DFT results

Task: estimate the r²SCAN result for WRh2Cu (100) [I4/mmm, tetragonal] (slab thickness = 5.8 Å).
Answer: average nearest-neighbor distance 2.574 Å, vertical distance between the film's topmost and bottommost nuclei 3.922 Å and minimum atomic pair distance r_min 2.550 Å